AlRh₂Ta (110) in P4/mmm, #123, thickness t = 8.1 Å
functional: r2SCAN
WF: 4.63 eV

SrZn2 in P63/mmc, (10-10) surface, 10.0 Å film
functional: r²SCAN+D3(BJ)
WF: 2.40 eV

Ru₂CaO₆ (11-20) in P-31m, #162, thickness t = 7.8 Å
functional: SCAN+rVV10
WF: 5.22 eV

Hf2TiMoN2 in Amm2, (010) surface, 11.2 Å film
functional: TM
WF: 3.85 eV

Ga₂Co₂Y (100) in I4/mmm, #139, thickness t = 8.0 Å
functional: HSE06
WF: 4.08 eV

Ti₆C₃O₂ (110) in C2/m, #12, thickness t = 8.7 Å
functional: AM05
WF: 2.49 eV

Zn₂PdBa (001) in Cmcm, #63, thickness t = 7.6 Å
functional: HSE06
WF: 3.35 eV

La₂SeSTe₄ in Amm2, #38, nanosheet, 1L
functional: HSE06+D3(BJ)
remark: doubtful: the differences between the cells may be largely numerical noise or rounding
WF: 5.00 eV

NiPtCo₄ (11-20) in P6/mmm, #191, thickness t = 8.0 Å
functional: r2SCAN
WF: 4.92 eV

CsCo2P2 in I4/mmm, (100) surface, 7.3 Å film
functional: MGGAC
WF: 3.75 eV

Ir₃Mg₂Sb, thin film exposing the (10-10) face, thickness ≈ 8 Å, indices referred to the ordered cell, Cd substituted for the outermost Mg
functional: HSE06
WF: 4.57 eV

AlBAs2 in P-4m2, (100) surface, 5.5 Å film
functional: r2SCAN
remark: doubtful
WF: 5.14 eV